Within HSE06, the Cu 2p3/2 level in stannite Cu2CdSnS4 is found to have a binding energy from the valence band top of 929.42 eV.

The P 2p level in monoclinic AgTa(PO4)2 (space group C2/m, no. 12) (reference: CoP, in space group 62) was studied in r2SCAN, where its binding energy from the valence band top equals 132.35 eV, its binding energy shift equals 2.85 eV, its initial state part of the shift equals 0.23 eV and its screening part of the shift equals 2.62 eV.

Within HSE06, the V 2p3/2 core level of YVO4 (space group I41/amd) is found to have a binding energy from the valence band top of 514.00 eV.

The O 1s level in monoclinic ZrO2 (space group P2_1/c, no. 14) (reference: IrO2, in space group 136) was studied in r2SCAN, where its binding energy from the valence band top equals 527.89 eV, its binding energy shift equals -2.11 eV, its initial state part of the shift equals -3.60 eV and its screening part of the shift equals 1.48 eV.

Within HSE06, the S 2p3/2 core level of ZnAlAsS (space group R3m) is found to have a binding energy from the valence band top of 161.27 eV.

Within HSE06, the Zn 2p3/2 level in monoclinic La2ZnO4 (space group C2/m, no. 12) is found to have a binding energy from the valence band top of 1017.02 eV.

The O 1s core level of Sr3ScRhO6 (space group R-3c) (reference: IrO2, in space group 136) was studied in r2SCAN, where its binding energy from the valence band top equals 529.00 eV, its binding energy shift equals -1.00 eV, its initial state part of the shift equals -2.27 eV and its screening part of the shift equals 1.27 eV.

Within HSE06, the O 1s core level of Ba3V4O13 (space group C2/c) is found to have a binding energy from the valence band top of 526.54 eV.

Within r2SCAN, the O 1s level in Ruddlesden-Popper Sr2SnO4 (space group I4/mmm, no. 139) (reference: IrO2, in space group 136) is found to have a binding energy from the valence band top of 527.95 eV, a binding energy shift of -2.05 eV, an initial state part of the shift of -3.72 eV and a screening part of the shift of 1.67 eV.

The Ca 2p3/2 level in monoclinic CaV3O8 (space group C2/m, no. 12) was studied in r²SCAN+U, where its binding energy from the valence band top equals 347.16 eV.

The B 1s level in calcite-type FeBO3 (space group R-3c, no. 167) (reference: ZrB2, in space group 191) was studied in r2SCAN, where its binding energy from the valence band top equals 189.05 eV, its binding energy shift equals 1.15 eV, its initial state part of the shift equals -1.06 eV and its screening part of the shift equals 2.21 eV.

The Sn 3d level in pyrochlore La2Sn2O7 (reference: white tin, in space group 141) was studied in r2SCAN, where its binding energy from the valence band top equals 484.02 eV, its binding energy shift equals -0.88 eV, its initial state part of the shift equals -2.64 eV and its screening part of the shift equals 1.76 eV.

Within r2SCAN, the Zr 3d core level of Pb2ZrTiO6 (space group I4mm) (reference: zirconium, in space group 194) is found to have a binding energy from the valence band top of 179.52 eV, a binding energy shift of 0.72 eV, an initial state part of the shift of -1.24 eV and a screening part of the shift of 1.96 eV.

Within HSE06, the S 2p3/2 core level of Zn4Se3S (space group R3m) is found to have a binding energy from the valence band top of 160.77 eV.

Within r2SCAN, the O 1s level in orthorhombic inverse perovskite Sr3SiO (reference: IrO2, in space group 136) is found to have a binding energy from the valence band top of 529.87 eV, a binding energy shift of -0.13 eV, an initial state part of the shift of -1.12 eV and a screening part of the shift of 0.99 eV.

Within HSE06, the O 1s core level of AsPO4 (space group Pnma) is found to have a binding energy from the valence band top of 528.08 eV.

The S 2p level in tetragonal AgCu2AsS4 (space group I-42m, no. 121) (reference: 2H-TaS2, in space group 194) was studied in r2SCAN, where its binding energy from the valence band top equals 162.13 eV, its binding energy shift equals 1.32 eV, its initial state part of the shift equals 1.17 eV and its screening part of the shift equals 0.16 eV.

The Ba 3d5/2 core level of BaZnO2 (space group P3121) was studied in HSE06, where its binding energy from the valence band top equals 773.53 eV.

The In 3d core level of In2TeS2 (space group I41md) (reference: indium, in space group 139) was studied in r2SCAN, where its binding energy from the valence band top equals 444.03 eV, its binding energy shift equals 0.13 eV, its initial state part of the shift equals -0.84 eV and its screening part of the shift equals 0.96 eV.

Within HSE06, the V 2p3/2 level in tetragonal VMoO5 (space group P4/n, no. 85) is found to have a binding energy from the valence band top of 513.81 eV.

Within r2SCAN, the Ga 2p level in triclinic ordered In0.5Ga1.5O3 (space group P-1, no. 2) (reference: gallium, in space group 64) is found to have a binding energy from the valence band top of 1115.35 eV, a binding energy shift of -1.05 eV, an initial state part of the shift of -3.22 eV and a screening part of the shift of 2.18 eV.

Within HSE06, the Ta 4f7/2 level in hexagonal LaTa7O19 (space group P-6c2, no. 188) is found to have a binding energy from the valence band top of 22.80 eV.

Within HSE06, the Sr 3d5/2 level in A-site-ordered perovskite SrCu3Sn4O12 is found to have a binding energy from the valence band top of 129.47 eV.

The Cd 3d level in wurtz-stannite Ag2CdSiS4 (reference: cadmium, in space group 194) was studied in r2SCAN, where its binding energy from the valence band top equals 404.92 eV, its binding energy shift equals -0.28 eV, its initial state part of the shift equals -1.41 eV and its screening part of the shift equals 1.13 eV.

Within r2SCAN, the Ba 3d level in monoclinic Ba2ZnO3 (space group C2/c, no. 15) (reference: barium, in space group 229) is found to have a binding energy from the valence band top of 778.39 eV, a binding energy shift of -2.11 eV, an initial state part of the shift of -3.83 eV and a screening part of the shift of 1.71 eV.

The Ba 3d level in fresnoite (Ba2TiSi2O8) (reference: barium, in space group 229) was studied in r2SCAN, where its binding energy from the valence band top equals 778.03 eV, its binding energy shift equals -2.47 eV, its initial state part of the shift equals -4.77 eV and its screening part of the shift equals 2.30 eV.

The Zn 2p3/2 level in chalcopyrite ZnSnAs2 (space group I-42d, no. 122) was studied in HSE06, where its binding energy from the valence band top equals 1018.56 eV.

The Sb 3d5/2 level in stibioclaudetite (SbAsO3) was studied in HSE06, where its binding energy from the valence band top equals 525.50 eV.

The Bi 4f7/2 level in monoclinic BiSe2 (space group C2/m, no. 12) was studied in HSE06, where its binding energy from the valence band top equals 156.27 eV.

Within HSE06, the Zn 2p3/2 level in cubic ordered ZnSe0.25S0.75 (space group P-43m, no. 215) is found to have a binding energy from the valence band top of 1018.02 eV.

Within HSE06, the V 2p3/2 core level of Ba3V2O8 (space group R-3m) is found to have a binding energy from the valence band top of 513.56 eV.

The O 1s level in infinite-layer CaCuO2 (reference: IrO2, in space group 136) was studied in r2SCAN, where its binding energy from the valence band top equals 528.69 eV, its binding energy shift equals -1.31 eV, its initial state part of the shift equals -2.23 eV and its screening part of the shift equals 0.92 eV.